Simulation summary

subsurface B interstitial at the Al-terminated RuAl(100) surface, 1.4 × 10¹⁴ B atoms/cm², most stable position in the 2.15–4.3 Å depth range by r²SCAN+rVV10 on rescaled rev-vdW-DF2 geometries (remark: the same calculation in rev-vdW-DF2 missed its lab check on pure metals) => absorption energy (B taken from gaseous BH3 minus 3/2 H2, negative if exothermic) -0.05 eV, energy relative to B on the surface -0.80 eV
gas-phase H2 activation by IrCl(CO)3 through oxidative addition to yield IrH2Cl(CO)3 by PBE0-D3(BJ)//ωB97X-D3(BJ) (remark: the same calculation in ωB97M-V missed its lab check on activation energies) => activation enthalpy at 298 K (from separated reactants, singlet path) 41.6 kJ/mol